{"formula": "HfZrO4", "sg": "Pc", "case": "Al on Zr's site next to W on Hf's site, polar orthorhombic phase, Hf and Zr in alternate (001) planes, charge -1, spin 1, about C1 symmetry, nucleus: Zr with 7 O at 2.04 to 2.28 Å, 3.46 Å from the atom with the most spin", "xc": "PBEsol on HSE06 geometries", "remark": "not checked against measurements", "quadrupolar coupling constant of ⁹¹Zr [MHz]": 22.0}
{"formula": "monoclinic ZrO2", "sg": "P21/c", "case": "defect pair of nitrogen replacing oxygen and yttrium replacing zirconium, charge -1, spin 1/2, on the O site with 4 Zr at a mean 2.21 Å, about C1 symmetry, nucleus: Zr with 6 O at 2.07 to 2.25 Å and 1 N at 2.25 Å, 2.25 Å from the atom with the most spin", "xc": "PBEsol on HSE06 geometries", "remark": "this charge is never the stable one; the sign means little, as η is near 1", "quadrupolar coupling constant of ⁹¹Zr [MHz]": -21.4}